First-principles data

monoclinic ZrO2, pair made of a Mg atom occupying a Zr lattice site and a C atom occupying an O lattice site, spin-1 defect with charge 0, at the oxygen site surrounded by 3 zirconium atoms at an average of 2.09 Å, symmetry close to C1 by r2SCAN on HSE06 geometries (remark: such values missed their lab check; not corrected for spin contamination; values under 150 MHz may be the supercell's) => zero-field splitting D (spin-spin part only) 16648 MHz, size of the zero-field splitting E (spin-spin part only) 140 MHz
4H-SiC [P63mc], Mg on Si's site next to Ti on Si's site, 4H polytype, charge 0, spin 1, on the quasi-cubic site of Si and the quasi-cubic site of Si, about C1 symmetry by PBEsol on HSE06 geometries (remark: such values missed their lab check; the ground state is unsure; not corrected for spin contamination) => zero-field splitting D (spin-spin part only) 989 MHz, size of the zero-field splitting E (spin-spin part only) 185 MHz
quartz (SiO2) [P3221, no. 154], pair made of a N atom occupying an O lattice site and a Hf atom occupying a Si lattice site, Q = +1, S = 1, ~C1 by DFT-HSE06 (remark: such values missed their lab check; not corrected for spin contamination) => zero-field splitting D (spin-spin part only) 51490 MHz, size of the zero-field splitting E (spin-spin part only) 153 MHz